DFT results

Crystal & Case & Theory & net atomic charge of iron from intrinsic atomic orbitals [e] & Mean intrinsic atomic orbital charge per ethylenediamine ligand [e] & IAO charge on the most positive H [e] & Atomic spin population of iron \\
\hline
Fe(C$_{2}$H$_{8}$N$_{2}$)$_{3}$³⁺ (aq) & octahedral, doublet, ligand bound by 6 amine N; ligand, in any protonation state: ethylenediamine & ωB97M-V/SMD//B3LYP-D4 with no outer waters & 1.32 & 0.56 & 0.348 & 1.11 \\